Q: What does RPBE on rescaled rev-vdW-DF2 geometries give for O in place of one Si atom 5.1 Å below the Si-terminated PtSi(011) surface (axes b < a < c, O relaxes off the site) (remark: the same calculation in rev-vdW-DF2 missed its lab check on pure metals)?
A: The substitution energy (O taken from gaseous H2O minus H2, Si returned to solid Si) is 3.12 eV.

Q: What does r²SCAN+rVV10 give for a free-standing ZrO2 slab (parent phase: tetragonal P42/nmc, orientation: (100), cation layers: 8) (atomic oxygen chemisorbed as peroxide, 1 per side in each 37 Å² surface cell, axes of the 3.6 × 3.6 × 5.2 Å cell) (remark: not checked against measurements)?
A: The energy of the crystal that it was cut from relative to the bulk monoclinic (P21/c) phase is 60.9 meV per cation.

Task: estimate the PBEsol (partly with r²SCAN force constants) + T-matrix and Boltzmann transport result for the Al interstitial in ZB AsGa (charge state +3, free-carrier scattering neglected) (remark: the same calculation in r2SCAN missed its lab check on dopants that give free carriers; the defect's scattering is probably a little low).
Answer: lattice thermal conductivity at 300 K (1e17 defects/cm³) 35.9 W/(m K), lattice thermal conductivity at 300 K (1e18 defects/cm³) 35.6 W/(m K), lattice thermal conductivity at 300 K (1e19 defects/cm³) 32.8 W/(m K), lattice thermal conductivity at 300 K (1e20 defects/cm³) 22.3 W/(m K) and lattice thermal conductivity at 300 K (1e21 defects/cm³) 11.1 W/(m K)

Q: What does DFT-LDA give for monoclinic (P21/c) Hf0.5Zr0.5O2 with Mg on 3.12% of the cation sites and compensating vacancies on 1.56% of the O sites (clamped to the polar phase's (001) plane at +3% biaxial strain, in its own lowest orientation, one quasi-random Zr16Hf15MgO63 cell) (remark: not checked against measurements)?
A: The shortest edge of the pseudocubic cell is 5.051 Å, the middle edge of the pseudocubic cell is 5.145 Å and the longest edge of the pseudocubic cell is 5.343 Å.

Task: estimate the DFT (PBEsol) result for O on S's site next to a vacancy of S in 2H-MoS2 (P63/mmc) (2H polytype, at the measured lattice, charge 0, C3v symmetry, local vibrational mode: the highest of 2).
Answer: harmonic wavenumber 567 cm-1

Task: estimate the PBEsol ΔSCF on HSE06 geometries result for a Zn atom (bonded to 5 O at 1.98 to 2.30 Å; 2.7 Å from the defect's centre; 0.2 Å into the amorphous InGaZnO4 from the interface) at an O vacancy with added F (charge +1; 2.1 Å into the amorphous SiO2 from the interface) in a stack of amorphous SiO2 on an amorphous InGaZnO4 substrate (remark: atoms' shifts narrowly missed their lab check; one small model of the interface; includes a wider rearrangement of the stack; atoms move off their sites).
Answer: core-level Zn 2p binding-energy shift (relative to the mean line inside the amorphous InGaZnO4 without the defect) 0.49 eV, initial-state part of the Zn 2p shift (relative to the mean line inside the amorphous InGaZnO4 without the defect) 0.14 eV and final-state (screening) part of the Zn 2p shift (relative to the mean line inside the amorphous InGaZnO4 without the defect) 0.35 eV

Q: What does rev-vdW-DF2//r²SCAN+rVV10 give for the etch reaction ZrF4(s) + TMEDA(g) → ZrF4(TMEDA)(g) (TMEDA = tetramethylethylenediamine) of ZrF4 bulk phase (C2/c) (remark: only r2SCAN+rVV10 has a lab check's verdict)?
A: The overall reaction energy per atom removed is 0.13 eV.

Q: What does RPBE//rev-vdW-DF2 give for the elementary step RuF* + H* → Ru* + HF* on RuAl(100) with Al termination (remark: this method puts whole depositions too far uphill)?
A: The reaction energy (each species adsorbed separately) is 1.15 eV.

Q: What does RPBE give for non-defect Zn-O bond near the interface of a-InGa3Zn2O8 covered by a-Al2O3 (0.5 Å into the amorphous InGa3Zn2O8 from interface 2, total charge 0, reaction: Zn-O + H2 → Zn-H + H-O) (remark: one path at one site in one model; the H2 is bound to the site; not checked against measurements)?
A: The reverse barrier is 0.08 eV.

Task: estimate the ωB97M(2)//ωB97M-V result for the gas-phase reaction NbEt5 → NbHEt4 + C2H4 (remark: not checked against measurements; the saddle lies below the separated products).
Answer: activation enthalpy at 298 K (one step) 100.1 kJ/mol

Q: What does r²SCAN-D4//ωB97X-D3(BJ) give for the gas-phase ion-pair formation e⁻ + TeH → Te⁺ + H⁻ + e⁻ (remark: not checked against measurements)?
A: The thermochemical threshold energy at 0 K is 11.10 eV.

Q: What does ωB97M-V//ωB97X-D3(BJ) give for the gas-phase electron–SiH3(NSi2H6) collision process yielding the SiH2(NSi2H6)⁺ fragment ion, a neutral H atom and 2 free electrons (remark: not checked against measurements)?
A: The thermochemical threshold energy at 0 K is 10.40 eV.

Task: estimate the rev-vdW-DF2 result for cleavage of CO2* into CO* and O* on Rh(111) with 6.0 CO per nm² preadsorbed (supercell area of 1.01 nm²) (remark: this method missed its lab check on clean surfaces' barriers).
Answer: activation barrier from the adsorbed reactant 0.87 eV, reverse activation barrier from the separately adsorbed products 1.16 eV, energy of the transition state relative to the gas-phase reactant 0.56 eV and energy of the transition state less that on the clean surface, both relative to the gas 0.24 eV

Task: estimate the HSE06 on r²SCAN+rVV10 geometries result for a nonpolar o-phase (Pbcn) HfO2 (001) film with 5 layers of metal ions and vacuum on both sides (Miller indices referred to a 4.9 × 5.7 × 5.2 Å cell, clean surface) (remark: not checked against measurements; the k-mesh can miss a band edge).
Answer: electron affinity (from the bulk band edge, mean of both faces) 1.92 eV

Task: estimate the LAK on r²SCAN geometries result for an O atom (bonded to 1 In, 1 Ga and 2 Zn; 3.70 Å from the defect) at interstitial H (charge -1; as H on metal; nearest metals Zn at 1.7 Å, In at 1.9 Å, Zn at 2.4 Å, In at 3.1 Å and Ga at 3.5 Å) in amorphous InGaZnO4 (remark: such values missed their lab check; a learned potential made the glass; usually not the lowest form at this charge).
Answer: quadrupole coupling C_Q of ¹⁷O -1.25 MHz

Task: estimate the detailed balance with unit sticking on rev-vdW-DF2 result for SiCl3N(C(CH3)(NCH3))(CH3) adsorbed on Si-terminated MnP-type RhSi(011) (axes b < a < c) (remark: this method missed its lab check on binding energies; a lower, chelated state may have been missed).
Answer: log10 of the desorption rate constant in s⁻¹ (200 °C) 6.6, log10 of the desorption rate constant in s⁻¹ (300 °C) 8.8 and log10 of the desorption rate constant in s⁻¹ (400 °C) 10.4

Q: What does DFT (PBEsol) give for vacancy-compensated Sc-doped ZrO2 in the antipolar Pbca structure, 6.25% Sc on cation sites, 1.56% V_O on O sites (Zr30Sc2O63 SQS supercell, one configuration, matched to the polar phase's (111) plane at -3% biaxial strain, own lowest-energy orientation) (remark: not checked against measurements)?
A: The energy relative to the polar Pca21 film is -14.0 meV per formula unit.

Task: estimate the RPBE result for a single Ag adatom at a close-packed step of Mo(110) (remark: the same calculation in r2SCAN+rVV10 missed its lab check on metal adatoms).
Answer: adsorption energy at the step's foot, from the free atom (negative if bound) -2.506 eV

Task: estimate the PBEsol ΔSCF on r²SCAN geometries result for an O-for-N substitution in cubic BN (F-43m, no. 216) (charge +1, atom: B with 3 N at 1.53 Å and 1 O at 1.65 Å, 1.6 Å from the defect) (remark: such values missed their lab check, which had only other elements).
Answer: core-level B 1s binding-energy shift (relative to the perfect crystal) 1.63 eV

Task: estimate the transition-state theory on r²SCAN+rVV10 result for Mo(CO)6 adsorbed on a full inhibitor layer of butylamine (bound by BuNH2 → C4H10N* + ½ H2; 6.1 per nm²), less one molecule per cell, on clean W(110) (surface cell area 1.48 nm²) (remark: not checked against measurements; it binds more strongly between the inhibitors; rates may be too high at low temperature; with estimated vibrations).
Answer: log10 of the rate constant of molecular desorption in s⁻¹ (150 °C) 12.9

Q: What does r²SCAN+rVV10//rev-vdW-DF2 give for an adlayer of atomic N on N-terminated ε-TaN(10-11) (1.12 nm² cell) (remark: not checked against measurements; lies above a mixture of thinner and denser layers in rev-vdW-DF2)?
A: The mean formation energy per adsorbate (5.4 per nm², against N2(g)) is -0.92 eV.

Task: estimate the RPBE on rescaled r²SCAN geometries result for cleavage through a sheet of Au on Al sites in the (111) plane of Al (Fm-3m) (3.63 Au per nm² or 1 per 4 primitive cells of the plane, neutral cell, cut between atomic planes 2.30 Å apart) (remark: the same calculation in r2SCAN missed its lab check).
Answer: change in the relaxed work of separation per Au atom (its segregation energy from the crystal to the new surface, negative if it embrittles) -0.27 eV and relative change in the relaxed work of separation (from the pure crystal's) -10.0 %

Q: What does TASK on r²SCAN+rVV10 geometries give for an MFM capacitor at V = 0 (film: Pca21 Hf0.5Zr0.5O2 (001), both electrodes: TiN (111) with Ti termination) (8 cation planes thick, ordered alloy, rock-salt TiN strained to fit the film, abrupt single-domain model, polarization counted from cubic fluorite, with 1/2 O removed for each outermost cation at its top interface, polarized away from the top interface) (remark: the same calculation in HSE06 missed its lab check; the film became distorted at an interface)?
A: The electron barrier (interface that the polarization points away from) is 1.27 eV, the electron barrier (interface that the polarization points toward) is 0.64 eV, the hole barrier (interface that the polarization points away from) is 4.04 eV and the hole barrier (interface that the polarization points toward) is 4.67 eV.

Q: What does r²SCAN molecular dynamics give for one impact of a neutral 14 eV Ar atom on (0001) graphite surface (incident axis tilted 60° from the surface normal, two top-layer C atoms 1.42 and 1.17 Å off axis, slab T = 0 K, depth from the top host atom (+ below, − above)) (remark: one trajectory, not a mean)?
A: The distance from the projectile to its nearest atom (at 45.6 fs) is 2.20 Å, the distance from the projectile to its nearest atom (at 51.2 fs) is 2.22 Å, the distance from the projectile to its nearest atom (at 70.3 fs) is 2.58 Å, the distance from the projectile to its nearest atom (at 89.4 fs) is 3.04 Å, the distance from the projectile to its nearest atom (at 117.9 fs) is 3.54 Å and the distance from the projectile to its nearest atom (at 137 fs) is 3.84 Å.